Calculated properties

We ran r2SCAN+rVV10 on KTlGa2Br8 in R-3 and found that its electron effective mass mn* (density of states) is 0.85 m_0, its CB effective density of states at 300 K is 2e+19 per cm³, its spacing of the two lowest CBs is 0.35 eV, its hole mass is 9.5 m_0, its m*_DOS,h is 15 m_0 and its Nv at 300 K is 1.4e+21 per cm³. When SrCaTiO4 in I4mm is calculated with r2SCAN, the electron effective mass mn* (density of states) is 1.9 m_0, the CB effective density of states at 300 K is 6.7e+19 per cm³, the spacing of the two lowest CBs is 0.76 eV, the hole mass is 1.6 m_0, the m*_DOS,h is 3.4 m_0 and the Nv at 300 K is 1.6e+20 per cm³. We ran r2SCAN+rVV10 on Cs2Cu2TiSe4 in P4_2/mcm and found that its electron effective mass mn* (density of states) is 0.97 m_0, its CB effective density of states at 300 K is 2.4e+19 per cm³, its spacing of the two lowest CBs is 0.00 eV, its hole mass is 1.5 m_0, its m*_DOS,h is 1.9 m_0 and its Nv at 300 K is 6.8e+19 per cm³. When C16H17ClO2Sn in Cc is calculated with r2SCAN+rVV10, the electron effective mass mn* (density of states) is 7.2 m_0, the CB effective density of states at 300 K is 4.8e+20 per cm³, the spacing of the two lowest CBs is 0.00 eV, the hole mass is 18 m_0, the m*_DOS,h is 11 m_0 and the Nv at 300 K is 9e+20 per cm³. When SrCa2BiN in P4/mmm is calculated with r2SCAN+rVV10, the electron effective mass mn* (density of states) is 0.33 m_0, the CB effective density of states at 300 K is 4.7e+18 per cm³, the spacing of the two lowest CBs is 0.00 eV, the hole mass is 0.25 m_0, the m*_DOS,h is 0.29 m_0 and the Nv at 300 K is 3.9e+18 per cm³. We ran r2SCAN on KBe2H5 in C2 and found that its electron effective mass mn* (density of states) is 2.1 m_0, its CB effective density of states at 300 K is 7.5e+19 per cm³, its spacing of the two lowest CBs is 0.59 eV, its hole mass is 1.1 m_0, its m*_DOS,h is 1.1 m_0 and its Nv at 300 K is 3.1e+19 per cm³. When C12H14N2O2S in P2_1 is calculated with r2SCAN+rVV10, the electron effective mass mn* (density of states) is 3.1 m_0, the CB effective density of states at 300 K is 1.4e+20 per cm³, the spacing of the two lowest CBs is 0.32 eV, the hole mass is 13 m_0, the m*_DOS,h is 14 m_0 and the Nv at 300 K is 1.3e+21 per cm³. When NaLiPaSe3 in P2_1/m is calculated with r2SCAN+rVV10, the electron effective mass mn* (density of states) is 12 m_0, the CB effective density of states at 300 K is 9.9e+20 per cm³, the energy separation to the next conduction band of the same spin is 0.03 eV, the m*_DOS,h is 24 m_0, the Nv at 300 K is 2.9e+21 per cm³ and the energy separation to the next valence band of the same spin is 0.04 eV. When Mn2F7 in P-1 is calculated with r2SCAN+U+rVV10, the electron effective mass mn* (density of states) is 18 m_0, the CB effective density of states at 300 K is 2e+21 per cm³, the energy separation to the next conduction band of the same spin is 0.01 eV, the m*_DOS,h is 26 m_0, the Nv at 300 K is 3.4e+21 per cm³ and the energy separation to the next valence band of the same spin is 0.01 eV. We ran r2SCAN+U on Nd4V5Si4O22 in P-1 and found that its electron effective mass mn* (density of states) is 2.2 m_0, its CB effective density of states at 300 K is 8.2e+19 per cm³, its energy separation to the next conduction band of the same spin is 0.24 eV, its energy separation to the opposite-spin conduction band minimum is 0.75 eV, its hole mass is 2.5 m_0 and its m*_DOS,h is 3.8 m_0. When tin(IV) selenite in Pa-3 is calculated with r2SCAN, the electron effective mass mn* (density of states) is 0.43 m_0, the CB effective density of states at 300 K is 7.1e+18 per cm³, the spacing of the two lowest CBs is 1.39 eV, the hole mass is 11 m_0, the m*_DOS,h is 24 m_0 and the Nv at 300 K is 2.9e+21 per cm³. When BaB12H12 in P31c is calculated with r2SCAN, the electron effective mass mn* (density of states) is 0.85 m_0, the CB effective density of states at 300 K is 2e+19 per cm³, the spacing of the two lowest CBs is 0.06 eV, the hole mass is 10 m_0, the m*_DOS,h is 19 m_0 and the Nv at 300 K is 2.1e+21 per cm³.